formula & functional & remark & result \\
\hline
reaction HfCp2(NH)Cl* → HfCp2(NH)* + Cl* on Hf/N-terminated HfN(100) & harmonic transition-state theory on optB88-vdW//rev-vdW-DF2 & the same calculation in rev-vdW-DF2 missed its lab check on barriers; an adsorbate's ring lies on the surface, and has nearly left its metal & common logarithm of the rate constant of the back reaction in s⁻¹ per site, at 300 °C and unit coverages 6.4 \\
one Cl2 molecule on free-standing graphene with a six-atom hole (one ring) & HSE06-D3(BJ) on r2SCAN+rVV10 geometries & r2SCAN+rVV10 missed its lab check on the few such cases measured; one such state, which may not be the lowest & relative energy of the dissociated chemisorbed state (free-gas reference) -5.34 eV \\